{"formula": "wurtzite ZnO in which Li replaces 8.33% of the cations and 4.17% of the O sites are left vacant for charge compensation", "case": "zero pressure, one Zn₄₄Li₄O₄₆ SQS, single-domain state", "xc": "GGA-PBEsol", "remark": "not checked against measurements", "stiffness coefficient C11 [GPa]": 169, "stiffness coefficient C12 [GPa]": 102, "stiffness coefficient C13 [GPa]": 91, "stiffness coefficient C33 [GPa]": 183, "stiffness coefficient C44 [GPa]": 31}